Computed values

| crystal | space group | case | functional | remark | result |
|---|---|---|---|---|---|
| SnZn$_3$Pt$_3$Sb | #25 | +1.5% biaxial strain parallel to (100) | LDA | - | density of states N(E) averaged over approximately E$_F$ ± 0.2 eV 0.287 states/eV per atom |
| BiSbSeTe2 | - | sheet, +1.6% uniaxial strain in its plane, at right angles to a shortest lattice vector | HSE06@PBE | - | calculated band-gap energy 1.05 eV |
| SnZrPb$_2$O$_6$ | #25 | - | AM05 | doubtful: it includes the strain energy of another functional's geometry | relative energy vs. Imm2 ordering 7.410 meV per atom |
| Fe$_2$WB$_3$ | #38 | - | SevenNet-l3i5 (machine-learned potential) | - | compression modulus 266 GPa |
| Zn$_3$Cd$_4$BeTe$_8$ | #6 | -1% biaxial strain parallel to (100) | LDA | - | directional harmonic mean hole mass ⟨1/m$_h$*⟩⁻¹ 0.226 mₑ; strain energy per atom 1.524 meV per atom; direction-averaged in-plane stress σ$_{ip}$ (positive for tension) -0.851 GPa |
| magnesium oxide | - | ultrathin sheet | LDA | - | mean nearest-neighbor separation 1.967 Å; vertical distance between the top and bottom atoms 0.000 Å; lattice parameter a 2.781 Å; average Mg-site bond length (4 nearest neighbors) 1.967 Å |
| GaInSSe | #156 | +1.2% biaxial strain parallel to (0001) | PBE+D3(BJ) | - | calculated band-gap energy 0.31 eV |
| PbK$_2$GeO$_4$ | #5 | - | optB88-vdW | - | calculated band-gap energy 2.91 eV |